Relaxed structures from a DFT study of interstitial In near the interface of amorphous Al2O3 on amorphous InGaZn4O7

They can include metastable forms and reference structures, such as a clean host or a free molecule. Learned potentials proposed many of the starting structures, and made any amorphous part.

A periodic cell (Al52Ga11In12O155Zn44, charge +3), relaxed in r2SCAN:
274
Lattice="11 0 0 0 11 0 0 0 25.5228" pbc="T T T"
Zn 3.55 4.399 0.01
O 5.502 3.912 0.083
Zn 0.544 1.302 0.176
Zn 2.345 6.849 0.219
O 8.49 7.69 0.18
Al 10.656 4.574 0.336
Zn 10.458 7.831 0.313
Zn 4.983 8.589 0.38
Ga 6.607 0.472 0.475
In 7.463 5.762 0.557
O 6.986 9.716 0.622
O 3.082 8.79 0.832
Zn 8.609 2.384 1.284
O 5.957 7.148 1.409
O 2.987 5.596 1.469
O 3.932 1.843 1.61
O 10.336 1.628 1.776
O 7.7 3.982 1.939
O 6.732 1.324 2.136
In 5.657 3.159 2.083
O 0.629 7.523 2.126
In 7.692 8.388 2.089
O 10.772 4.485 2.154
Zn 4.494 6.399 2.432
Zn 1.779 9.018 2.373
Zn 1.328 5.72 2.567
O 1.5 10.893 2.568
O 8.622 6.572 2.672
Zn 10.561 10.971 2.742
Ga 2.923 1.001 2.895
O 9.447 9.429 3.012
Zn 0.319 2.779 3.103
O 4.905 4.667 3.301
Zn 10.202 7.609 3.405
In 8.94 4.713 3.546
Zn 6.181 0.197 3.565
O 6.939 9.404 3.721
O 4.146 10.84 3.74
O 2.094 2.412 3.776
O 4.135 7.627 3.927
O 1.911 5.395 4.422
O 1.283 8.947 4.566
Zn 3.215 9.239 4.609
In 3.395 3.774 4.709
Ga 8.613 10.124 4.656
O 10.122 0.407 4.751
O 5.012 2.38 4.815
O 10.28 3.403 4.762
Zn 6.011 5.407 4.787
Zn 5.756 8.394 4.829
O 7.54 4.253 4.987
O 10.058 6.441 5.096
O 7.319 0.385 5.283
Zn 3.222 6.637 5.338
Zn 0.749 10.661 5.438
O 6.837 6.982 5.467
In 4.524 0.549 5.752
In 0.429 4.804 5.812
O 9.242 8.879 5.887
Zn 9.644 1.871 5.962
O 4.393 5.188 5.963
Ga 8.513 7.181 6.049
O 4.718 9.462 6.106
O 2.494 0.318 6.186
In 6.593 2.91 6.199
In 0.354 7.965 6.295
O 1.982 3.624 6.712
O 2.553 7.774 6.736
Zn 1.701 1.722 7.163
Zn 7.278 0.208 7.29
O 5.553 1.341 7.341
O 8.201 2.018 7.306
O 0.659 9.749 7.319
O 0.521 6.134 7.453
Zn 2.625 9.644 7.518
O 10.845 1.632 7.618
Zn 4.784 5.314 7.858
O 8.725 6.948 7.859
Zn 5.313 8.798 7.88
O 6.325 4.141 7.98
Zn 2.326 6.707 8.314
O 5.533 6.991 8.517
O 6.927 9.779 8.512
Ga 2.109 3.865 8.6
Zn 0.056 10.958 8.697
Zn 4.319 1.124 8.815
Zn 9.892 2.887 8.75
Zn 7.348 5.747 8.772
O 3.956 10.155 8.826
O 2.677 2.127 8.957
Zn 7.047 2.641 8.999
Zn 10.227 5.79 8.956
O 3.261 5.17 9.13
O 8.796 4.468 9.309
In 8.527 8.557 9.282
O 0.501 4.056 9.455
O 2.274 7.841 9.791
O 9.587 10.266 9.755
O 5.808 1.446 10.055
O 1.278 0.012 10.244
O 8.647 2.119 10.156
O 10.401 7.238 10.252
O 7.557 7.099 10.423
Zn 5.583 7.263 10.45
Zn 5.816 10.357 10.382
In 2.908 9.61 10.729
Ga 8.651 0.467 10.937
In 2.193 1.736 11.091
Ga 1.053 7.338 11.061
Ga 8.471 3.751 11.19
O 6.631 3.976 11.295
Zn 3.494 5.162 11.296
O 4.832 8.876 11.252
Zn 0.471 4.457 11.427
Ga 5.444 2.547 11.485
O 3.738 3.243 11.507
Zn 10.88 10.076 11.485
O 7.339 10.378 11.472
O 3.649 0.344 11.738
O 9.659 5.009 11.848
Zn 8.968 6.989 11.804
O 1.732 5.855 12.02
O 4.973 6.187 11.984
O 1.264 8.868 12.06
O 0.748 2.72 12.191
O 9.892 0.508 12.257
O 9.488 8.693 12.649
Zn 6.492 5.337 12.814
O 8.454 2.682 12.896
Zn 4.785 7.883 13.042
O 5.69 1.65 13.156
Ga 10.206 2.083 13.222
Zn 7.865 9.598 13.155
Al 4.191 0.546 13.4
O 8.029 6.28 13.611
Zn 0.066 8.614 13.736
Zn 9.707 5.354 13.834
O 3.041 7.576 13.887
Zn 4.318 3.29 14.105
Al 2.041 6.119 14.077
O 6.387 8.363 14.116
O 3.193 1.687 14.162
Ga 7.139 2.455 14.167
Zn 1.591 2.726 14.198
O 2.726 4.46 14.223
O 0.251 6.697 14.24
O 6.194 4.1 14.339
O 4.268 10.009 14.317
O 10.501 3.756 14.406
O 0.225 1.307 14.485
O 7.233 10.686 14.633
O 1.275 9.678 14.834
Al 7.588 7.34 15.005
Al 2.889 8.966 14.958
Al 5.814 9.799 15.279
Al 0.381 0.023 15.587
O 7.824 1.92 15.791
O 9.082 7.832 15.843
Al 8.155 0.213 16.011
O 4.347 5.699 16.007
O 1.841 6.041 16.003
O 9.726 10.431 15.958
O 4.579 3.238 16.145
Al 10.75 3.777 16.134
Al 5.903 4.801 16.077
Al 0.195 6.736 16.083
Al 2.966 4.447 16.166
O 6.821 6.391 16.235
O 1.494 3.269 16.269
O 5.329 0.174 16.558
O 10.111 5.429 16.59
O 3.215 8.459 16.598
O 6.408 8.919 16.703
O 7.393 4.17 16.99
Al 9.743 8.982 16.987
O 0.908 0.533 17.102
Al 4.834 1.792 17.13
O 0.352 8.229 17.067
O 9.847 2.867 17.267
Al 3.508 6.508 17.409
Al 8.549 5.383 17.549
Al 1.609 2.006 17.556
Al 7.95 2.551 17.564
O 7.739 0.044 17.744
Al 6.422 7.477 17.808
Al 1.943 8.693 17.833
O 3.074 4.735 17.938
O 3.279 1.545 17.951
Al 6.085 10.261 17.986
O 6.157 2.35 18.222
O 5.022 6.566 18.431
O 7.778 6.612 18.575
O 2.408 7.215 18.612
O 9.473 9.442 18.683
O 1.084 2.946 18.949
O 2.223 10.055 18.872
O 8.771 1.916 19.13
Al 10.186 3.083 19.119
O 9.166 4.588 19.099
O 5.975 8.832 19.075
O 5.084 0.143 19.328
Al 8.936 0.151 19.262
Al 3.322 0.37 19.283
Al 2.505 4.191 19.489
Al 5.727 3.088 19.75
O 3.92 3.082 20.11
O 6.443 4.684 20.068
O 1.115 5.301 20.053
Al 5.178 5.922 20.067
Al 9.995 8.516 20.081
Al 8.173 5.632 20.153
O 0.72 8.422 20.171
O 10.671 0.253 20.289
Al 1.993 6.968 20.313
Al 1.185 10.152 20.444
O 9.325 7.006 20.48
O 3.553 5.567 20.62
Al 5.016 8.637 20.55
O 7.749 10.792 20.575
O 2.452 0.426 20.841
Al 6.094 0.325 20.855
O 10.492 3.044 20.961
O 3.291 8.325 20.958
O 5.872 2.042 21.179
O 5.833 7.153 21.178
Al 0.555 4.367 21.404
Al 10.708 1.439 21.677
O 9.526 9.185 21.684
O 5.282 9.968 21.66
Al 4.206 2.6 21.849
O 2.163 3.77 22.049
O 8.364 5.55 22.031
O 1.804 6.631 22.123
Al 9.002 7.298 22.199
Al 8.378 10.458 22.25
O 0.944 10.06 22.417
O 9.208 1.107 22.543
Al 3.265 5.332 22.48
Al 2.311 0.322 22.639
Al 2.951 8.063 22.716
O 4.677 4.073 22.777
O 3.926 1.147 22.852
O 1.022 1.635 22.941
O 6.811 0.285 23.024
O 10.795 4.794 22.974
O 7.597 7.96 22.99
Al 5.943 7.224 23.05
O 4.183 6.826 23.156
Al 8.963 4.553 23.308
O 10.389 7.478 23.329
O 7.543 3.371 23.362
Al 10.582 9.31 23.385
Al 5.046 10.525 23.38
Al 7.854 1.649 23.522
O 3.27 9.791 23.48
Al 0.791 6.345 23.632
Al 1.592 3.273 23.761
Al 6.024 4.212 23.9
O 8.934 9.93 23.94
O 2.277 5.12 24.095
O 6.505 5.871 24.147
O 5.732 8.835 24.14
O 1.904 7.854 24.198
Al 7.651 8.872 24.56
O 2.982 2.771 24.747
Al 2.084 9.535 24.962
O 5.017 0.35 25.087
O 0.382 3.155 25.135
O 9.057 4.719 25.101
O 0.264 9.503 25.128
O 2.15 0.318 25.3
O 7.931 1.491 25.264
Al 3.594 1.334 25.433
O 0.361 6.117 25.431

A periodic cell (Al52Ga11In12O155Zn44, charge +3), relaxed in r2SCAN:
274
Lattice="11 0 0 0 11 0 0 0 25.5228" pbc="T T T"
O 2.172 0.282 0.023
Zn 0.557 1.332 0.092
Al 3.612 1.308 0.052
O 5.521 3.854 0.139
Zn 3.585 4.328 0.082
Zn 2.475 6.795 0.087
O 8.552 7.717 0.203
Al 10.659 4.593 0.319
Zn 5.102 8.649 0.372
Ga 6.67 0.489 0.454
Zn 10.546 7.893 0.455
In 7.509 5.799 0.597
O 7.001 9.716 0.593
O 3.21 8.765 0.746
Zn 8.637 2.349 1.343
O 2.99 5.601 1.443
O 6.012 7.187 1.444
O 3.959 1.809 1.72
O 10.441 1.598 1.777
O 7.757 4.02 1.988
O 6.887 1.343 2.086
O 10.798 4.479 2.129
In 7.731 8.426 2.121
In 5.72 3.155 2.202
O 0.776 7.674 2.187
Zn 1.281 5.791 2.447
Zn 4.443 6.557 2.397
Zn 2.362 8.87 2.521
Zn 10.734 10.899 2.606
O 8.757 6.667 2.707
O 9.501 9.463 2.937
O 1.657 10.654 3.024
Ga 3.055 0.939 3.084
Zn 0.358 2.794 3.124
O 4.893 4.864 3.215
Zn 6.151 0.45 3.632
In 8.99 4.798 3.59
Zn 10.377 7.713 3.572
O 3.759 7.913 3.658
O 6.924 9.528 3.686
O 2.143 2.402 3.837
O 4.318 10.868 3.897
O 5.284 2.488 4.294
O 1.849 5.48 4.367
In 3.432 3.91 4.481
Zn 5.26 8.853 4.534
Ga 8.659 10.228 4.468
O 10.271 0.303 4.739
Zn 6.035 5.331 4.684
O 10.322 3.42 4.753
Zn 2.403 7.325 4.95
O 0.746 8.435 4.983
Zn 1.022 10.39 4.99
O 7.594 4.359 5.072
O 7.498 0.604 5.191
O 9.732 6.443 5.238
O 6.392 7.086 5.466
Zn 4.353 0.387 5.79
In 6.788 2.604 5.839
In 0.373 4.921 5.792
O 8.729 9.047 5.938
Zn 9.812 1.744 5.966
O 4.468 4.904 6.032
Ga 8.131 7.226 6.007
O 2.419 0.122 6.154
O 5.347 9.734 6.29
O 1.857 3.662 6.729
O 3.142 7.665 6.737
Zn 4.861 6.71 6.75
In 10.651 8.053 6.768
Zn 7.19 10.418 6.754
Zn 1.767 1.699 6.947
O 5.058 1.792 7.003
O 8.349 2.208 7.221
Zn 2.592 9.497 7.342
O 0.53 6.188 7.486
O 10.964 1.623 7.667
In 4.387 3.751 7.797
O 8.786 7.186 7.799
O 0.718 9.44 7.787
Zn 5.356 8.965 8.128
O 6.331 4.069 8.178
Zn 2.334 6.699 8.23
O 5.633 7.042 8.48
Zn 9.782 2.906 8.619
Ga 1.788 3.803 8.621
O 7.014 9.92 8.593
Zn 4.35 0.936 8.673
Zn 0.193 0.008 8.758
O 2.868 2.262 8.771
Zn 7.147 2.413 8.787
O 3.846 10.092 8.759
Zn 7.202 5.697 8.863
O 3.136 5.035 9.031
Zn 10.166 5.817 8.985
O 8.741 4.547 9.302
In 8.466 8.657 9.44
O 0.294 4.053 9.534
O 9.703 10.293 9.829
O 5.805 1.477 9.921
O 2.416 7.639 9.864
O 8.656 2.134 10.139
O 10.389 7.253 10.264
O 1.393 0.131 10.371
O 7.534 7.089 10.446
Zn 5.559 7.221 10.444
In 2.892 9.555 10.648
Zn 5.702 10.507 10.704
Ga 8.689 0.482 10.91
Ga 1.049 7.309 11.041
Ga 8.461 3.78 11.128
Zn 3.443 5.228 11.145
O 4.814 8.814 11.228
O 6.641 4.03 11.327
In 2.317 1.74 11.36
Ga 5.484 2.604 11.356
O 3.785 3.308 11.427
O 7.409 10.311 11.416
Zn 0.419 4.46 11.505
Zn 10.939 10.149 11.529
O 3.954 0.253 11.557
Zn 8.945 6.971 11.823
O 9.61 5.029 11.883
O 1.714 5.838 12.036
O 4.933 6.155 11.98
O 1.268 8.861 12.012
O 0.653 2.709 12.188
O 9.814 0.452 12.349
O 9.469 8.639 12.705
Zn 6.466 5.332 12.834
O 8.417 2.674 12.867
Zn 4.792 7.865 13.023
O 5.645 1.724 13.113
Ga 10.152 2.08 13.231
Zn 7.939 9.685 13.177
Al 4.235 0.53 13.285
O 2.947 1.645 13.518
O 7.982 6.283 13.647
Zn 0.066 8.566 13.734
Zn 4.253 3.273 13.942
Zn 9.675 5.382 13.874
O 3.058 7.579 13.893
Al 2.075 6.105 14.075
O 6.361 8.421 14.105
Ga 7.124 2.458 14.154
Zn 1.51 2.739 14.231
O 2.677 4.421 14.209
O 0.298 6.665 14.296
O 4.247 10.083 14.306
O 10.434 3.77 14.439
O 6.171 4.082 14.386
O 0.152 1.336 14.537
O 7.198 10.748 14.615
O 1.255 9.695 14.778
Al 2.878 9.002 14.928
Al 7.588 7.42 14.988
Al 5.797 9.821 15.287
Al 0.346 0.005 15.576
O 7.815 1.942 15.783
O 9.087 7.818 15.84
O 4.199 2.87 15.885
O 9.694 10.416 15.95
Al 8.137 0.228 16.013
Al 6.061 4.918 16.023
O 1.958 6.03 16.041
O 4.396 5.473 16.056
Al 0.307 6.702 16.133
Al 10.714 3.748 16.157
Al 2.99 4.279 16.15
O 6.74 6.521 16.19
O 1.437 3.222 16.278
O 5.299 0.142 16.575
O 3.238 8.53 16.556
O 10.204 5.427 16.666
O 6.496 8.977 16.704
O 7.478 4.246 16.952
Al 9.755 8.963 16.977
O 0.906 0.483 17.092
Al 4.742 1.743 17.09
O 0.385 8.231 17.057
O 9.812 2.861 17.306
Al 3.491 6.349 17.414
Al 7.925 2.565 17.549
Al 1.574 1.961 17.585
Al 8.66 5.385 17.624
O 7.728 0.124 17.752
Al 6.412 7.499 17.792
Al 2 8.678 17.814
O 3.076 4.608 17.945
O 3.242 1.521 18.005
Al 6.099 10.283 18.002
O 6.07 2.46 18.096
O 5.017 6.545 18.405
O 7.78 6.614 18.544
O 2.424 7.173 18.584
O 9.46 9.453 18.662
O 2.259 10.02 18.883
O 1.047 2.916 18.965
O 5.931 8.833 19.055
O 8.708 1.953 19.169
Al 10.162 3.071 19.17
O 9.184 4.601 19.164
O 5.121 0.188 19.336
Al 8.933 0.178 19.263
Al 3.346 0.342 19.305
Al 2.481 4.138 19.516
Al 5.703 3.103 19.695
O 6.431 4.694 20.041
O 3.916 3.078 20.138
O 1.116 5.286 20.052
Al 5.167 5.932 20.059
O 0.711 8.403 20.144
Al 9.982 8.521 20.063
Al 8.137 5.645 20.174
O 10.67 0.269 20.263
Al 1.997 6.953 20.304
Al 1.179 10.137 20.427
O 9.296 7.018 20.467
O 3.55 5.57 20.627
Al 5.013 8.644 20.56
O 7.753 10.782 20.565
O 2.432 0.428 20.821
Al 6.119 0.349 20.891
O 10.51 3.039 21.002
O 3.284 8.33 20.957
O 5.927 2.084 21.133
O 5.833 7.158 21.176
Al 0.539 4.397 21.434
Al 10.749 1.425 21.692
O 9.524 9.192 21.663
O 5.274 9.983 21.654
Al 4.294 2.607 21.853
O 8.335 5.565 22.03
O 2.138 3.794 22.074
O 1.801 6.627 22.13
Al 9.007 7.31 22.191
Al 8.398 10.473 22.238
O 0.94 10.064 22.376
O 9.234 1.11 22.53
Al 3.265 5.339 22.495
Al 2.347 0.311 22.601
Al 2.935 8.083 22.715
O 3.967 1.143 22.792
O 4.686 4.077 22.81
O 6.819 0.33 22.979
O 1.065 1.602 22.985
O 10.761 4.86 22.973
O 7.611 7.935 23.012
Al 5.945 7.231 23.068
O 4.175 6.85 23.163
Al 8.943 4.584 23.317
O 10.392 7.504 23.309
O 7.54 3.386 23.377
Al 10.596 9.317 23.388
Al 5.055 10.554 23.383
Al 7.89 1.67 23.516
O 3.247 9.841 23.494
Al 0.762 6.374 23.641
Al 1.649 3.264 23.779
O 8.942 9.943 23.918
Al 6.024 4.21 23.964
O 2.309 5.116 24.126
O 5.75 8.871 24.096
O 6.479 5.881 24.2
O 1.887 7.885 24.187
Al 7.698 8.863 24.564
O 2.995 2.709 24.796
Al 2.102 9.545 25.011
O 5.047 0.388 25.092
O 0.381 3.182 25.089
O 9.057 4.748 25.101
O 0.276 9.549 25.116
O 8.025 1.484 25.245
O 0.372 6.152 25.456

A periodic cell (Al52Ga11In12O155Zn44, charge +1), relaxed in r2SCAN:
274
Lattice="11 0 0 0 11 0 0 0 25.5228" pbc="T T T"
O 2.186 0.306 0.037
Al 3.627 1.336 0.023
Zn 0.515 1.286 0.139
Zn 3.591 4.323 0.132
Zn 2.441 6.801 0.132
O 8.591 7.75 0.14
O 5.54 3.913 0.182
Al 10.631 4.584 0.304
Zn 5.102 8.614 0.372
Ga 6.642 0.478 0.46
Zn 10.568 7.896 0.451
O 7.022 9.714 0.555
In 7.508 5.811 0.655
O 3.209 8.763 0.755
Zn 8.607 2.231 1.397
O 3.012 5.617 1.479
O 5.962 7.229 1.486
O 4.011 1.88 1.671
O 10.388 1.452 1.784
O 7.77 3.915 2.016
O 6.86 1.293 2.084
O 10.749 4.484 2.097
O 0.805 7.606 2.139
In 7.859 8.472 2.055
In 5.755 3.158 2.296
Zn 1.282 5.708 2.481
Zn 4.491 6.464 2.47
O 8.508 6.546 2.511
Zn 2.359 8.775 2.544
Zn 10.864 10.851 2.796
Ga 2.953 1.044 2.941
O 9.632 9.333 2.994
O 1.794 10.589 3.023
Zn 0.184 2.764 3.081
O 4.851 4.774 3.395
In 8.944 4.819 3.535
O 1.993 2.49 3.581
O 7.063 9.599 3.612
Zn 10.642 7.748 3.698
Zn 6.445 0.525 3.845
O 3.833 8.023 3.803
O 4.348 0.289 3.954
O 6.059 2.453 4.418
O 1.741 5.477 4.388
Zn 5.724 8.586 4.483
Ga 8.769 10.014 4.614
O 10.096 3.343 4.686
In 3.171 3.944 4.745
O 10.38 0.17 4.775
Zn 5.709 5.614 4.957
O 9.927 6.314 5.004
O 1.041 8.328 5.031
Zn 3.561 9.806 5.005
O 7.608 5.029 5.23
Zn 2.751 7.047 5.276
O 7.8 0.388 5.426
Zn 0.884 10.253 5.512
In 4.308 1.65 5.637
O 6.428 7.265 5.693
In 0.246 4.798 5.762
O 8.994 8.636 5.808
Ga 8.218 6.848 5.912
Zn 9.59 1.528 5.96
O 4.049 5.452 5.986
O 5.195 9.683 6.043
In 6.992 3.201 6.093
O 2.553 0.101 6.211
O 1.67 3.574 6.691
In 10.765 7.892 6.737
Zn 6.671 10.715 6.886
Zn 1.648 1.614 7.039
O 3.259 7.944 6.967
O 5.663 1.402 7.212
O 8.452 2.441 7.263
Zn 5.333 8.198 7.349
O 0.6 6.114 7.474
O 0.669 9.571 7.508
O 10.84 1.449 7.609
O 8.813 6.901 7.739
Zn 4.66 5.155 7.811
Zn 2.657 9.629 7.752
O 6.253 4.076 7.89
Zn 2.413 6.771 8.243
O 6.708 9.518 8.424
Ga 1.952 3.849 8.526
Zn 4.311 1.194 8.648
O 5.58 6.715 8.58
Zn 9.836 2.842 8.65
Zn -0.001 10.895 8.748
Zn 6.98 2.412 8.763
Zn 7.26 5.638 8.838
O 2.612 2.131 8.863
Zn 10.214 5.706 8.989
O 3.88 10.34 9.043
O 3.138 5.112 9.102
In 8.358 8.503 9.201
O 8.725 4.491 9.337
O 0.382 3.98 9.459
O 9.473 10.171 9.735
O 2.276 7.837 9.798
O 5.741 1.448 9.975
O 8.566 2.072 10.077
Zn 5.693 10.199 10.107
O 10.387 7.184 10.231
O 1.172 10.982 10.309
O 7.513 7.083 10.449
Zn 5.514 7.254 10.436
In 2.847 9.614 10.826
Ga 8.519 0.418 10.857
In 2.156 1.717 10.987
Ga 1.038 7.298 11.025
Ga 8.406 3.709 11.11
Zn 3.458 5.113 11.222
O 6.58 3.953 11.309
O 4.756 8.816 11.29
Ga 5.409 2.506 11.422
Zn 0.417 4.414 11.429
O 7.155 10.365 11.361
O 3.693 3.198 11.498
Zn 10.755 10.017 11.474
O 9.605 4.963 11.831
Zn 8.957 6.962 11.767
O 3.492 0.345 11.858
O 1.697 5.811 12.006
O 4.915 6.132 11.976
O 1.166 8.816 12.06
O 9.74 0.46 12.215
O 0.726 2.671 12.172
O 9.394 8.674 12.65
Zn 6.465 5.317 12.779
O 8.428 2.678 12.869
Zn 4.742 7.826 13.03
Zn 7.728 9.59 13.038
O 5.633 1.657 13.146
Ga 10.166 2.024 13.154
Al 4.132 0.555 13.458
O 7.997 6.25 13.605
Zn 10.993 8.584 13.72
Zn 9.652 5.287 13.798
O 2.993 7.549 13.875
Al 1.991 6.09 14.024
Ga 7.108 2.452 14.126
Zn 4.305 3.29 14.081
O 6.342 8.331 14.117
Zn 1.577 2.681 14.153
O 2.706 4.442 14.207
O 0.2 6.666 14.211
O 3.204 1.68 14.336
O 6.178 4.098 14.335
O 4.225 9.991 14.347
O 0.206 1.248 14.408
O 10.487 3.717 14.387
O 7.196 10.656 14.602
O 1.231 9.628 14.838
Al 7.573 7.321 14.979
Al 2.853 8.93 14.952
Al 5.785 9.773 15.268
Al 0.36 0.004 15.554
O 7.8 1.907 15.757
O 9.069 7.817 15.826
O 9.703 10.422 15.941
Al 8.125 0.198 15.969
O 4.331 5.713 15.996
O 1.797 6.018 15.97
Al 0.155 6.719 16.047
Al 10.734 3.767 16.109
Al 2.938 4.458 16.137
Al 5.881 4.79 16.064
O 1.475 3.264 16.247
O 4.583 3.269 16.155
O 6.819 6.383 16.238
O 5.317 0.169 16.555
O 10.082 5.413 16.574
O 3.184 8.418 16.595
O 6.396 8.918 16.705
O 7.378 4.157 16.982
Al 9.727 8.972 16.964
O 0.89 0.536 17.063
Al 4.82 1.796 17.097
O 0.326 8.196 17.068
O 9.837 2.853 17.248
Al 3.507 6.509 17.404
Al 1.6 2.003 17.523
Al 7.943 2.531 17.535
Al 8.524 5.379 17.531
O 7.732 0.055 17.719
Al 6.413 7.475 17.803
Al 1.914 8.659 17.835
O 3.27 1.548 17.933
O 3.053 4.74 17.921
Al 6.079 10.269 17.984
O 6.145 2.34 18.201
O 5.017 6.561 18.433
O 7.774 6.616 18.571
O 2.412 7.2 18.625
O 9.461 9.441 18.658
O 2.214 10.047 18.837
O 1.08 2.944 18.92
O 8.764 1.921 19.118
Al 10.183 3.083 19.105
O 9.16 4.585 19.083
O 5.961 8.833 19.073
Al 8.931 0.157 19.238
Al 3.318 0.36 19.249
O 5.078 0.148 19.328
Al 2.487 4.184 19.467
Al 5.722 3.102 19.716
O 6.437 4.695 20.049
Al 9.991 8.505 20.046
O 3.917 3.111 20.109
O 1.123 5.292 20.066
Al 8.173 5.629 20.142
Al 5.174 5.933 20.078
O 0.718 8.417 20.132
O 10.665 0.264 20.258
Al 2.007 6.957 20.329
Al 1.17 10.151 20.412
O 9.348 6.986 20.458
O 7.737 10.805 20.543
O 3.553 5.586 20.645
Al 5.011 8.65 20.558
O 2.432 0.436 20.79
Al 6.091 0.349 20.869
O 10.525 3.044 20.95
O 3.28 8.344 20.971
O 5.89 2.077 21.149
O 5.824 7.166 21.189
Al 0.557 4.379 21.432
O 9.507 9.189 21.627
Al 10.732 1.439 21.666
O 5.266 9.987 21.654
Al 4.249 2.635 21.849
O 8.339 5.565 22.012
O 2.16 3.782 22.088
O 1.804 6.633 22.142
Al 9.011 7.312 22.172
Al 8.396 10.488 22.209
O 0.943 10.063 22.353
O 9.214 1.138 22.503
Al 3.27 5.345 22.519
Al 2.337 0.319 22.578
Al 2.937 8.09 22.732
O 3.941 1.157 22.783
O 4.694 4.091 22.82
O 6.817 0.323 22.97
O 1.05 1.607 22.958
O 10.763 4.836 22.968
O 7.613 7.949 22.986
Al 5.948 7.239 23.073
O 4.177 6.855 23.174
Al 8.924 4.595 23.318
O 10.404 7.508 23.28
O 7.523 3.394 23.375
Al 10.607 9.32 23.375
Al 5.053 10.554 23.378
Al 7.87 1.674 23.512
O 3.238 9.851 23.495
Al 0.765 6.369 23.645
Al 1.634 3.263 23.794
O 8.959 9.96 23.879
Al 6.023 4.234 23.995
O 2.299 5.121 24.137
O 5.744 8.872 24.088
O 6.497 5.905 24.211
O 1.89 7.887 24.203
Al 7.711 8.884 24.532
O 3.01 2.736 24.776
Al 2.115 9.559 25.027
O 5.039 0.388 25.068
O 0.371 3.154 25.108
O 9.034 4.764 25.091
O 0.288 9.569 25.096
O 7.995 1.475 25.234
O 0.356 6.139 25.435
